First-principles data

- Na2SrC (Fm-3m, #225): r2SCAN+rVV10 magnetic moment 0.00 μB per atom
- α-MnTe (P63/mmc): HSE06+D3 volumetric mass density 6.49 g/cm³ [observed: density = 6 g/cm³ (hexagonal, 298 K)]
- CaPt2Zn3 (Cmcm, #63): DFT-r2SCAN calculated bandgap energy 0.00 eV
- Na2BaAs2 (I4/mmm, #139): HSEsol calculated minimum direct band gap 0.43 eV, volumetric mass density 4.20 g/cm³, energy relative to the most stable decomposition products 17 meV atom⁻¹